iridium disulfide (space group Pa$\bar{3}$, #205) was studied in r2SCAN, where its formation enthalpy equals -0.4 eV/atom. In the lab, IrS2 (Pnma) shows a formation enthalpy of -138 kJ/mol.

CaMgTi$_{4}$O$_{8}$ (space group Amm2, #38) was studied in BEEF-vdW, where its DOS within ~0.4 eV of E$_{F}$ equals 0.488 states/eV per atom.

The neutral Au vacancy (V$_{\mathrm{Au}}$) in YRhAu$_{2}$ (space group P4/mmm, #123) (supercell size: 32 atoms, reference: pure elements) was studied in PBEsol (remark: doubtful), where its E$_{f}$ equals 1.4 eV.

A slab model of the (0001) surface of CoCu$_{4}$ (~10 Å thick ({111} of the parent cubic lattice)) was studied in HSE06, where its magnetic moment per atom equals 0.4 μB per atom.

the Rb$_{2}$CoO$_{3}$ (110) surface (space group Cmce, #64) (7.8 Å thick layer) was studied in WC (remark: not the ground state; doubtful: it includes the strain energy of another functional's geometry), where its surface energy σ equals 0.4 J/m2.

Within PBEsol+D3(BJ), a substitutional Sb impurity at the Cd site (Sb$_{\mathrm{Cd}}$) (site 3 of 3) in MgCd$_{6}$Te$_{7}$ (space group Cm, #8) (1 in every 12 substituted) (remark: doubtful: it includes the strain energy of another functional's geometry) is found to have an energy of substitution of 2.0 eV.

Ca substituting for Ba (14-fold site) in Ba3Ag2 (space group R-3) (1 in 18) was studied in r2SCAN, where its lattice parameter a equals 10.55 Å, its c-axis lattice parameter equals 19.23 Å, its average distance from the impurity site to the 14 nearest atoms equals 3.763 Å and its volumetric strain based on volume per atom equals -0.572 %.

TiSiO4 (space group P63mc) was studied in MACE-MPA-0 (machine-learned potential), where its atomic volume equals 21 Å³/atom.

the MgSc$_{2}$Pd$_{3}$ (110) surface (space group P4/mmm, #123) (9.3 Å thick layer) was studied in r2SCAN, where its average nearest-neighbor distance equals 2.720 Å, its film thickness (nucleus to nucleus) equals 7.051 Å and its min. internuclear distance equals 2.649 Å.

A sheet of As2Se3 (space group P-3m1) (2 layers) was studied in MS1, where its average electron effective mass equals 0.10 mₑ.

Within r2SCAN, the (101) surface of Fe5Co4Pd (space group P4/m) (10.4 Å film) is found to have a DOS within ~0.2 eV of E$_{F}$ of 0.478 states/eV per atom and a largest atomic spin magnetic moment of 3.248 Bohr magnetons.

Within r2SCAN, Mg9In2Al (space group P4/mmm) is found to have a DOS within ~0.4 eV of E$_{F}$ of 0.376 states/eV per atom.

Within PET-OMat-S (machine-learned potential), ZrCoGe (space group Cmc2$_{1}$, #36) is found to have an atomic volume of 16 Å³/atom.

Within PBEsol, a substitutional W impurity at the Ti site (W$_{\mathrm{Ti}}$) (next to 5 C and 1 N) in TiNbCN (space group C2/m, #12) (1 in every 12 substituted) (remark: doubtful) is found to have an energy of substitution of 2.4 eV.

Within LDA, ScSeCl (space group Pmmn, #59) (remark: doubtful) is found to have an average electron effective mass of 0.78 mₑ.

Within HSE06, Mn$_{6}$CoNiP$_{8}$ (space group Cm, #8) is found to have a calculated E$_{gap}$ of 0.0 eV.

A substitutional Cd impurity at the In site (Cd$_{\mathrm{In}}$) (next to 4 P) in In$_{3}$Ga$_{3}$P$_{2}$As$_{4}$ (space group P3m1, #156) (1 in every 9 substituted) was studied in PET-OMat-S (machine-learned potential), where its energy of substitution equals 0.6 eV.

ordered Cd$_{0.2}$Hg$_{0.8}$Se (space group I$\bar{4}$, #82) was studied in PBEsol, where its formation enthalpy equals -0.3 eV/atom.

Within MN15-L, Sb4SiSe4S4 (space group Imm2) is found to have an E$_{onset}$ (α = 10 μm⁻¹) of 1.974 eV, a reflectance (589 nm) of 34.40 %, a refractive index at 589 nm of 3.761, an imaginary part of the refractive index at 589 nm of 0.514, a refractive index at 193 nm of 1.383 and an imaginary part of the refractive index at 193 nm of 2.014.

Within LDA, the PtSe (101) surface (space group P4$_{2}$/m, #84) (9.6 Å thick layer) is found to have an electron affinity (EA) of 5.3 eV.

W substituting for Cr in Hf2TiCrN4 (space group I-4m2) (1 in 4) was studied in r2SCAN (remark: doubtful), where its energy of substitution equals 1.6 eV.

A substitutional La impurity at the Am site (La$_{\mathrm{Am}}$) in americium antimonide (space group R$\bar{3}$m, #166) (1 in every 14 substituted) was studied in HSE06, where its DOS within ~0.4 eV of E$_{F}$ equals 0.420 states/eV per atom, its degree of spin polarisation around E$_{F}$ equals 17.51 %, its total spin moment per cell equals 6.371 Bohr magnetons and its largest atomic spin magnetic moment equals 6.440 Bohr magnetons.

A neutral Ni-on-Hf antisite (Ni$_{\mathrm{Hf}}$) (14-fold site) in HfPdNiAl (space group P$\bar{6}$m2, #187) (cell size N$_{atoms}$ = 32) was studied in LDA, where its DOS within ~0.4 eV of E$_{F}$ equals 0.587 states/eV per atom.

Within PBEsol+SOC, Cr2Cu2SbS6 (space group C2/m) is found to have a magnetic moment per atom of 0.5 μB per atom.

Ti$_{2}$SnN (space group R3m, #160) was studied in HSE12s, where its DOS within ~0.2 eV of E$_{F}$ equals 0.449 states/eV per atom and its average Fermi velocity equals 4.892 10⁵ m/s.

Within HSE06@PBE, the NaMoO$_{3}$F (010) surface (space group P2$_{1}$/m, #11) (3.7 Å thick layer) is found to have a VBM depth below vacuum of 9.2 eV.

Within r²SCAN+rVV10, a substitutional Fe impurity at the Mg site (Fe$_{\mathrm{Mg}}$) in magnesium acetylide (space group P4$_{2}$/mnm, #136) (1 in every 16 substituted) is found to have a total spin moment per cell of 2 Bohr magnetons and a largest atomic spin magnetic moment of 1.953 Bohr magnetons.

Cd$_{3}$STe$_{2}$ (space group Imm2, #44) was studied in Stillinger-Weber (force field), where its atomic volume equals 31 Å³/atom.

A substitutional P impurity at the O site (P$_{\mathrm{O}}$) (site 9 of 9) in Ba$_{2}$V$_{3}$O$_{9}$ (space group P2$_{1}$, #4) (1 in every 18 substituted) was studied in r2SCAN, where its total spin moment per cell equals 1 Bohr magnetons and its largest atomic spin magnetic moment equals 0.755 Bohr magnetons.

Within HISS+SOC, BaPd$_{2}$P$_{4}$ (space group I4/mmm, #139) is found to have a DOS within ~0.4 eV of E$_{F}$ of 0.178 states/eV per atom.

Within PET-OMat-S (machine-learned potential), a substitutional Ca impurity at the Cu site (Ca$_{\mathrm{Cu}}$) in L12 AuCu$_{3}$ (space group Pm$\bar{3}$m, #221) (1 in every 24 substituted) is found to have an energy of substitution of 0.0 eV.

A substitutional vanadium impurity at the Cr site in CrHfCN (space group Cm, #8) (1 in every 8 substituted) was studied in MACE-MPA-0 (machine-learned potential), where its energy of substitution equals -1.2 eV.